| crystal | functional | newly formed Ta–F bond distance in product 1 [Å] | Ta–F Mayer bond order in the first product (new bond) | charge on Ta in the first product from Hirshfeld population analysis [e] | d(H–Br) of the new bond in the second product [Å] | H-Br Mayer BO (bond formed, product 2) |
|---|---|---|---|---|---|---|
| protolytic elimination of HBr from TaBr3F2 + HF to form TaBr2F3 in the gas phase | ωB97X-D3(BJ) | 1.88 | 1.05 | 0.77 | 1.42 | 0.99 |